{"compound": "unsupported monoclinic θ-Al2O3(001) film (C2/m, 6 cation layers)", "system": "indexed on a 11.8 × 2.9 × 5.6 Å cell, 2×1 cell, with 3 H2O taken up on each face per 34 Å² cell", "method": "one-shot HSE06 on r2SCAN+rVV10 orbitals and geometries", "remark": "not checked against measurements", "0 K formation energy E_f relative to bulk corundum (R-3c) and H2O(g) [meV per cation]": -24.2, "energy of the crystal that it was cut from relative to the bulk α (corundum, R-3c) phase [meV per cation]": 45.1}
{"compound": "one Rh adatom at the A step of Ru(0001), the step with a square microfacet", "method": "transition-state theory on RPBE with PBEsol's prefactor", "remark": "the same calculation in r2SCAN+rVV10 missed its lab check on barriers", "Γ_hop per path for step descent at 25 °C [s⁻¹]": 0.35, "Γ_hop per path for step descent at 100 °C [s⁻¹]": 140, "Γ_hop per path for step descent at 250 °C [s⁻¹]": 120000, "Γ_hop per path for step descent at 400 °C [s⁻¹]": 5.4e+06}